| formula | symmetry | experimental value | method | remark | E_f [eV atom⁻¹] |
|---|---|---|---|---|---|
| W5Sn | Cmmm | - | AM05 | doubtful: it includes the strain energy of another functional's geometry | 0.3 |
| ZnCdCaSi2 | I-4m2 | - | GGA-PBEsol | - | -0.2 |
| Ga7Pd2Y3 | R-3m | - | MACE-MPA-0 (machine-learned potential) | - | -0.7 |
| LaIrAl6 | P4/mmm | - | GGA-PBEsol | - | -0.5 |
| CoRu2MgC | P4/mmm | - | r²SCAN | - | 0.1 |
| Ge3PO4F3 | P1 | - | SevenNet-l3i5+D3(BJ) (machine-learned potential) | doubtful | -1.9 |
| tetragonal RhTi | - | RhTi (phase not stated): formation enthalpy -143 kJ/mol (calorimetry at 1400 K, high-temperature mixing calorimetry) | r²SCAN | - | -0.8 |
| CoU2C2 | I4/mmm | - | LDA | - | -0.1 |
| BiK3As6Se12 | P-3 | - | MS1 | doubtful: it includes the strain energy of another functional's geometry | -0.5 |
| Ga3Nb2 | Cmcm | - | GGA-PBEsol | - | -0.2 |
| MgHg2STe2 | I-4m2 | - | optPBE-vdW | - | -0.4 |
| SnGeS2 | P4/mmm | - | r²SCAN | - | -0.2 |
| Ga2PbAgBa | Imm2 | - | vdW-DF | doubtful: it includes the strain energy of another functional's geometry | -0.3 |
| Zn3Dy3Si2Ge | P-62m | - | MACE-MPA-0 (machine-learned potential) | - | -0.6 |
| SnNiIn2 | P3m1 | - | PET-OMat-S (machine-learned potential) | - | 0.0 |
| AlGa5N4Sb2 | P3m1 | - | GGA-PBEsol | - | -0.4 |
| HfAl3C2N2 | C2/m | - | GGA-PBEsol | - | -0.5 |
| SrCd3Al2 | P6/mmm | - | MS-PBEl | - | -0.1 |
| MgCu4In | F-43m | - | vdW-DF-cx | doubtful: it includes the strain energy of another functional's geometry | -0.1 |
| Ga2AuRh4Fe | P4/mmm | - | r²SCAN | doubtful: it includes the strain energy of another functional's geometry | -0.4 |
| CdLiPS4 | I-4 | - | GGA-PBEsol | - | -0.6 |
| Sn2FeZr4Hf2 | Amm2 | - | GGA-PBEsol | - | -0.4 |
| Pb5ZnS2Te4 | Cm | - | r²SCAN | - | -0.5 |
| Ni3Cu3Mo2 | P-6m2 | - | r²SCAN-L | doubtful: it includes the strain energy of another functional's geometry | 0.2 |